substrate-free Hf0.5Zr0.5O2 film with a thickness of 6 cation layers, cut parallel to the (010) plane of the polar Pca21 crystal, polar axis c, Hf and Zr in alternate planes, 2×1 cell, bare, doped with 1 Ti for Hf per 53 Å² cell, dopants in the second cation layer | PBEsol on r²SCAN+rVV10 geometries (remark: not checked against measurements) | solution energy with chemical potentials set by rutile TiO2 and m-HfO2: -0.306 eV per Ti | change in E_vac(dopant side) − E_vac(far side) due to doping: -0.16 eV